Computed values

HSE06 ΔSCF on r2SCAN+rVV10 geometries gives an S atom (in HNiS; bonded to H and Ni; accepting an H bond from O) of the adsorbed product of the step O-Ni(C5H5)* + H2S → O-Ni(SH)* + CpH (earlier: NiCp2 binds at O-H and loses Cp as CpH) on OH-terminated α-cristobalite SiO2(101) bearing 4.9 single Si–OH groups per square nanometer (coverage 0.61 per nm²) (remark: not checked against measurements; the product may have lower forms) a ΔBE(S 2p3/2) vs. gas-phase H2S (reference S bonded to 2 H) of -1.63 eV.

PBEsol ΔSCF on r2SCAN+rVV10 geometries predicts that an S atom (bonded to Ta of the surface) of reacted SF4 (split into S (on Ta) and 4 × F (on Ta)) on bare cubic TaN(100), distorted (coverage 0.65 per nm²) (remark: not checked against measurements; the thin slab distorts; the surface is metastable, as it has a lower form; the slab is probably too thin, so it may be 0.4 eV off; other products may be lower) has a XPS chemical shift of S 2p3/2 vs. S bonded to 4 F in SF4(g) (adsorbate-free surface work function added) of -12.66 eV.

PBEsol ΔSCF on r2SCAN+rVV10 geometries predicts that an S atom (in SH; bonded to H, and to Hf of the surface; accepting 2 H bonds from O) of reacted H2S (split into SH (on Hf) and H (on O)) on HfO2(-111) (monoclinic, hydroxylated, 2.3 terminal OH + 2.3 bridging OH + 2.3 H2O per nm²) (coverage 0.76 per nm²) (remark: not checked against measurements; other products may be lower) has a ΔBE(S 2p3/2) vs. gas-phase H2S (reference S bonded to 2 H) of -3.80 eV.

r2SCAN ΔSCF on r2SCAN+rVV10 geometries predicts that an S atom (bonded to 2 H, and to Ge of the surface) of intact adsorbed H2S on pristine p(2×2)-reconstructed Ge(100) with buckled dimers (coverage 0.78 per nm²) (remark: not checked against measurements; less sure, as electrons probably drifted into a level that the hole pulls down) has a ΔBE(S 2p3/2) vs. gas-phase H2S (reference S bonded to 2 H) of -0.96 eV and a screening term in ΔEB(S 2p3/2) relative to S bound to 2 H in H2S(g) of -3.20 eV.